Simulation summary

formula & space group & case & theory & remark & result \\
\hline
D022 NbPd3 & - & Pt at the Pd position (site 1 of 2), 1 in 27 & DFT-PBEsol & - & DOS near E_F (about ±0.4 eV) 0.502 states/eV per atom \\
tetragonal MnNiP & P4/nmm & - & PET-OMat-S (machine-learned potential) & without LO-TO splitting & top zone-centre optical mode 415 cm-1 \\
tetragonal Sn3Yb5 & I4/mcm & neutral C in an interstitial position, 32-atom cell & r²SCAN+D3(BJ) & - & DOS near E_F (about ±0.4 eV) 8.175 states/eV per atom \\
S & P32 & Co substituting for S (site 2 of 2), 1 in 27 & PBEsol+SOC & - & M_tot per cell 2.996 μ_B; maximum local spin moment 1.968 μ_B; magnitude of the largest atomic orbital magnetic moment 0.135 μ_B \\
Hf8CN4 & R-3m & - & DFT-PBEsol & - & DOS near E_F (about ±0.4 eV) 0.426 states/eV per atom \\
ScZn3GaO6 & R3m & neutral O vacancy (site 1 of 6), 33-atom cell & DFT-HSE06 & - & theoretical largest eigenvalue gap in the neighborhood of the Fermi level 2.954 eV; theoretical HOMO-LUMO gap 2.954 eV \\
rhombohedral AuK3Se2 & R-3c & - & r²SCAN+D3(BJ) & - & theoretical largest eigenvalue gap in the neighborhood of the Fermi level 2.528 eV; theoretical HOMO-LUMO gap 2.528 eV \\
orthorhombic As3CuGe2 (010) surface & Imm2 & 17.7 Å film & HISS+SOC & - & DOS near E_F (about ±0.2 eV) 0.091 states/eV per atom \\